When TiVCr2C2 (space group P4mm) is calculated with LDA (remark: doubtful: it includes the strain energy of another functional's geometry), the ΔHf is -0.49 eV/atom. We ran MACE-MPA-0 (machine-learned potential) on paraelectric SnPS3 and found that its ΔHf is -0.36 eV/atom.